Computed values

Q: What does PBE+U give for a N-on-O substitution in rutile (TiO$_{2}$) (1 in 16)?
A: The net spin magnetisation per cell is 1 μB and the maximum local spin moment is 0.642 μB.

In the lab, MgSiO3 (orthoenstatite, Pbca) shows a formation enthalpy of -1546 kJ/mol (298 K).
Task: estimate the PBE result for MgSiO$_{3}$ [C2/m].
Answer: E$_{form}$ -2.86 eV/atom

Task: estimate the r2SCAN result for the ordered AlSe$_{0.5}$S$_{0.5}$(100) surface [Pmn2$_{1}$] (11.2 Å film).
Answer: computed minimum direct band gap 1.482 eV

Q: What does PBEsol give for a neutral Fe monovacancy in Na$_{2}$FeZnAs$_{2}$ [P$\bar{4}$m2] (24-atom cell) (remark: not the ground state)?
A: The mean radial shift ⟨Δr⟩ of the defect's first neighbours (negative if inward) is -0.005 angstrom and the largest displacement magnitude among host-lattice atoms is 0.089 angstrom.

Q: What does r2SCAN give for the ordered GeS$_{0.2}$Te$_{0.8}$(010) surface [Cm] (6.1 Å film) (remark: doubtful: it includes the strain energy of another functional's geometry)?
A: The specific surface energy is 0.34 J m⁻².

Task: estimate the r2SCAN result for cuprite-type Au$_{2}$O.
Answer: lattice parameter along the a axis 4.732 angstrom

Q: What does PBE give for Nb$_{2}$W$_{3}$Mo$_{2}$ [Fmm2]?
A: The D(E) averaged from about 0.4 eV below to about 0.4 eV above E$_{F}$ is 0.585 states/eV per atom.

Q: What does PBE give for the defect stannite ZnIn$_{2}$Se$_{4}$(101) surface [I$\bar{4}$2m] (15.7 Å film)?
A: The ionization potential (IP) is 5.76 eV.